Simulation summary

Calculations on Ti2TaNbB8 (Pmmm) with revTPSS yield a mean density of states in a window of roughly ±0.4 eV centred on E_F of 0.245 states/eV per atom.
With r2SCAN+rVV10, we obtain for bromine replacing sulfur (site 4 of 4) in 6R-TaS2 (R3m) (1 out of 16) a mean density of states in a window of roughly ±0.4 eV centred on E_F of 0.403 states/eV per atom.
With PBE, we obtain for a neutral Al vacancy (14-fold site) in LuCu4Al8 (Immm) (26-atom cell) a mean density of states in a window of roughly ±0.4 eV centred on E_F of 0.272 states/eV per atom.
With optB88-vdW, we obtain for platinum replacing rhodium (next to 6 Al and 3 Th) in ThRhAl (P31m) (1 out of 9) a mean density of states in a window of roughly ±0.4 eV centred on E_F of 0.639 states/eV per atom.